Calculated properties

AuAl2 (purple plague) (Fm-3m), freestanding 0.35 nm (111) film, 3-atomic-layer slab, Al-terminated on both sides, unrelaxed spacing of 0.87 Å to the subsurface Au layer by r2SCAN meta-GGA -> g(EF), electronic density of states per atom at the Fermi level 0.383 states/(eV atom)
Al3Ti (titanium trialuminide) (I4/mmm), unsupported nanowire of diameter 1.33 nm with its axis along [110], made, D0_22, 48-atom repeat unit (Al36Ti12) by RPBE on rescaled r²SCAN geometries -> g(EF), electronic density of states per atom at the Fermi level 0.727 states/(eV atom)
Al3Hf (I4/mmm), unsupported nanowire of diameter 0.47 nm with its axis along [100], made, D0_22, 4-atom repeat unit (Al3Hf) by PBEsol on rescaled r²SCAN geometries (remark: functionals differ widely on its moments) -> g(EF), electronic density of states per atom at the Fermi level 1.18 states/(eV atom)
Pt2Al3 (P-3m1), free-standing 1.18 nm diameter [2-1-10] nanowire, 29 atoms per repeat, as Al17Pt12 by r2SCAN meta-GGA (remark: partly reconstructed from the ideal cut) -> g(EF), electronic density of states per atom at the Fermi level 0.339 states/(eV atom)
Ru (ruthenium) (P6_3/mmc), niobium atoms randomly occupying ruthenium lattice sites, c = 6.2/100 per lattice site by DFT (PBEsol) -> g(EF), electronic density of states per atom at the Fermi level 0.80 states/(eV atom)
CoSi2 (Fm-3m), randomly placed F atoms on Co sites, 5.8 per 100 lattice sites, or 17% of the Co sites by r²SCAN on PBEsol geometries (remark: many defects may have changed form on relaxing; not fully relaxed) -> g(EF), electronic density of states per atom at the Fermi level 0.21 states/(eV atom)
NiSi (nickel monosilicide) (Pnma), fluorine atoms randomly occupying silicon lattice sites, defect-to-lattice-site ratio 12.0:100, corresponding to 24% of the silicon positions by LDA on PBEsol geometries (remark: the lattice partly rebuilt itself on relaxing; a cell changed shape, which a film might not allow; not fully relaxed) -> g(EF), electronic density of states per atom at the Fermi level 0.40 states/(eV atom)
NiAl (nickel monoaluminide) (Pm-3m), silicon atoms randomly occupying aluminum lattice sites, defect-to-lattice-site ratio 25.0:100, corresponding to 50% of the aluminum positions by LDA on PBEsol geometries -> g(EF), electronic density of states per atom at the Fermi level 0.26 states/(eV atom)
OsAl (Pm-3m), free-standing 0.99 nm diameter [110] nanowire, 24 atoms per repeat, as Al12Os12 by RPBE on rescaled r²SCAN geometries (remark: partly reconstructed from the ideal cut) -> g(EF), electronic density of states per atom at the Fermi level 0.314 states/(eV atom)
Ir (iridium) (Fm-3m), ruthenium atoms randomly occupying iridium lattice sites, c = 5.8/100 per lattice site by DFT (PBEsol) -> g(EF), electronic density of states per atom at the Fermi level 0.87 states/(eV atom)
Rh (Fm-3m), randomly placed Mo atoms on Rh sites, 12.0 per 100 lattice sites by r²SCAN on PBEsol geometries -> g(EF), electronic density of states per atom at the Fermi level 1.0 states/(eV atom)
amorphous Ru48Al12O40 (a-Ru48Al12O40), from a melt-quench simulation by DFT (PBEsol) (remark: its elements have begun to separate, so it may depend on the cell's size; a learned potential made the glass) -> electronic DOS N(εF) per atom 0.59 states/(eV atom)
Cu2Al3 (P-3m1), free-standing 0.62 nm diameter [10-10] nanowire, 15 atoms per repeat, as Al9Cu6 by r2SCAN meta-GGA (remark: magnetic here, unlike the bulk, perhaps spuriously; another spin state competes) -> g(EF), electronic density of states per atom at the Fermi level 0.603 states/(eV atom)
PtAl2 (Fm-3m), free-standing 0.58 nm diameter [100] nanowire, 9 atoms per repeat, as Al6Pt3 by PBEsol + non-self-consistent spin-orbit coupling on rescaled r²SCAN geometries -> Fermi-level density of states D(EF) after broadening (EF lying in the energy gap) 0.0037 states/(eV atom)
Pt2Si (I4/mmm), free-standing 0.33 nm thick (101) film, 3 atomic layers, both faces Pt-terminated and cut 0.82 Å above the next Si layer by PBEsol on rescaled r²SCAN geometries -> g(EF), electronic density of states per atom at the Fermi level 0.420 states/(eV atom)
Al3Ir (P6_3/mmc), unsupported nanowire of diameter 0.6 nm with its axis along [2-1-10], made, modeled as a periodic Al6Ir2 cell of 8 atoms by RPBE on rescaled r²SCAN geometries -> g(EF), electronic density of states per atom at the Fermi level 0.322 states/(eV atom)
TiSi2 (Fddd), randomly placed Mg atoms on Ti sites, 6.2 per 100 lattice sites, or 19% of the Ti sites by r²SCAN on PBEsol geometries -> g(EF), electronic density of states per atom at the Fermi level 0.36 states/(eV atom)
WC (P-6m2), free-standing 1.28 nm thick (0001) film, 9 atomic layers, both faces W-terminated, with 6.8 O atoms/nm² adsorbed in an ordered layer on the top face by r2SCAN meta-GGA -> N(EF) per atom of the conductor 0.174 states/(eV atom)
amorphous Ru50Zr50 (a-Ru50Zr50), from a melt-quench simulation by DFT (PBEsol) (remark: a learned potential made the glass) -> electronic DOS N(εF) per atom 0.80 states/(eV atom)
OsSi (osmium monosilicide) (Pm-3m), unsupported nanowire of diameter 0.48 nm with its axis along [110], made, modeled as a periodic Os3Si3 cell of 6 atoms by PBEsol + non-self-consistent spin-orbit coupling on rescaled r²SCAN geometries (remark: partly reconstructed from the ideal cut) -> g(EF), electronic density of states per atom at the Fermi level 0.964 states/(eV atom)
Ru2Al3 (I4/mmm), ruthenium atoms randomly occupying aluminum lattice sites, starting from ferromagnetic order, with defects on 20% of aluminum positions, or 12.0 out of 100 sites in the crystal by LDA on PBEsol geometries (remark: a cell changed shape, which a film might not allow) -> g(EF), electronic density of states per atom at the Fermi level 0.54 states/(eV atom)
TaSi2 (tantalum disilicide) (P6_222), freestanding 1.61 nm (10-10) film, 23 atomic planes thick, silicon outermost on each side, initially 0.66 Å from the silicon plane beneath by RPBE on rescaled r²SCAN geometries -> g(EF), electronic density of states per atom at the Fermi level 0.462 states/(eV atom)
NbP (I41md), free-standing 1.09 nm thick (112) film, 10 atomic layers, unlike faces with the top one Nb-terminated, with 3.4 O atoms/nm² adsorbed in an ordered layer on the top face by r2SCAN meta-GGA -> N(EF) per atom of the conductor 0.430 states/(eV atom)
TaN (tantalum nitride) (Fm-3m), freestanding 1.14 nm (111) film, 9 atomic planes, top and bottom surfaces terminated by tantalum by r2SCAN meta-GGA -> g(EF), electronic density of states per atom at the Fermi level 0.430 states/(eV atom)
TaC (Fm-3m), free-standing 0.62 nm diameter [100] nanowire, 12 atoms per repeat, as Ta6C6 by r2SCAN meta-GGA -> g(EF), electronic density of states per atom at the Fermi level 0.491 states/(eV atom)
ZrSi2 (zirconium disilicide) (Cmcm), freestanding 1.19 nm (110) film, 20 atomic planes thick, silicon outermost on each side, initially 0.37 Å from the silicon plane beneath by RPBE on rescaled r²SCAN geometries -> g(EF), electronic density of states per atom at the Fermi level 0.297 states/(eV atom)
Ta2Si (ditantalum silicide) (I4/mcm), freestanding 1.16 nm (110) film, 11-atomic-layer slab, Ta-terminated on both sides, unrelaxed spacing of 0.75 Å to the subsurface Si layer by PBEsol on rescaled r²SCAN geometries -> g(EF), electronic density of states per atom at the Fermi level 0.800 states/(eV atom)
amorphous Ni54Al36C10 (a-Ni54Al36C10), from a melt-quench simulation by r²SCAN on PBEsol geometries (remark: some light atoms bonded to each other; not fully relaxed; a learned potential made the glass) -> electronic DOS N(εF) per atom 0.39 states/(eV atom)
CuAl2 (I4/mcm), randomly placed P atoms on Al sites, 2.9 per 100 lattice sites, or 4% of the Al sites by DFT (PBEsol) -> g(EF), electronic density of states per atom at the Fermi level 0.33 states/(eV atom)
Ti (P63/mmc), free-standing 0.79 nm diameter [0001] nanowire, 13 atoms per repeat by r2SCAN meta-GGA (remark: partly reconstructed from the ideal cut; a lower magnetic state may have been missed; magnetic here, unlike the bulk, perhaps spuriously) -> g(EF), electronic density of states per atom at the Fermi level 0.514 states/(eV atom)
W (tungsten) (Im-3m), freestanding 1.12 nm (110) film, 5 atomic layers thick, top surface covered by an ordered oxygen overlayer at 7 atoms nm⁻² by PBEsol + non-self-consistent spin-orbit coupling on rescaled r²SCAN geometries -> N(EF) per atom of the conductor 0.590 states/(eV atom)
Al3Sc (Pm-3m), randomly placed interstitial F atoms, 2.9 per 100 lattice sites by r²SCAN on PBEsol geometries (remark: the interstitials may not be on their most stable site) -> g(EF), electronic density of states per atom at the Fermi level 0.31 states/(eV atom)